Simulation summary

Compound  Space group  System  expt.  Method  Remark  Conduction-band effective mass [m0]
trigonal CaV₂O₆  P-31m  -  -  r²SCAN  doubtful  2.39
orthorhombic AgHgSI  Pmma  +2.4% biaxial strain in the (001) plane  -  LDA  -  0.22
rock-salt SrO  -  -  electron mass = 0.77 m_e (polaron, Hall mobility)  revTPSS  -  0.50
triclinic C₁₄H₆Mn₂O₆  P-1  at 6 GPa  -  LDA+U  doubtful  5.25
Ge2SeTe  -  sheet, +3% uniaxial strain along a shortest lattice vector  -  GLLB-SC  -  0.11
KGaSiS4  I-4  -  -  HSE06  -  1.64
tetragonal Na₂TlNbO₄  I-42m  +1% biaxial strain in the (110) plane  -  mTASK  -  0.76
Ag3TaSSe3  R3m  +1% biaxial strain in the (11-20) plane  -  PBEsol  -  0.44
LuTaO4  Cmc21  +3% uniaxial strain along [001]  -  r²SCAN  -  1.55
AgGaS2  R-3m  +0.75% shear strain between [11-20] and [1-100]  -  HSE06  doubtful  0.33
La4InGa3O12  P-1  -  -  LDA  -  0.51
GaAl5SbAs5  Pmm2  +4.5% shear strain between [100] and [010]  -  rMS-RPBEl  doubtful  0.19
C18H16Cl2N4Pd  P-1  at 1 GPa  -  rVV10  doubtful  8.91
cubic Li₆PO₅Br  F-43m  +1% biaxial strain in the (001) plane  -  r²SCAN  -  0.56
orthorhombic ZnSiO₃  Amm2  -  -  PBEsol  -  0.41
NaCaHfNbO6  F-43m  on the lattice of NaSrHfNbO6  -  PBEsol  -  0.49
C10H24Cu2N4O8  P-1  -  -  r2SCAN+D4  not the ground state; doubtful  5.35
rhombohedral NiAg₂Mn₂O₆  R3  at 6 GPa  -  r²SCAN  -  1.22
rhombohedral NaYIn₂I₆  R3  -  -  r2SCAN-L  doubtful  1.64
trigonal HfSn₂SSe₅  P3m1  -1.5% uniaxial strain along [1-100]  -  HSE06+D3  -  0.40
C8H8ClNO6  P-1  at 4 GPa  -  LDA  -  2.24